First-principles data

compound; symmetry; method; DOS within ~0.4 eV of EF [states/eV per atom]
Pd₄Ni₂Ge₂Si; Amm2, orthorhombic; DFT-PBEsol; 0.279